Task: estimate the G0W0 with spin-orbit coupling result for GaTiTaO6 in P4_2nm.
Answer: calculated band gap 3.73 eV

Task: estimate the DFT-HSE06 result for Na2ThCl6 in P4_2/mnm.
Answer: calculated band gap 6.26 eV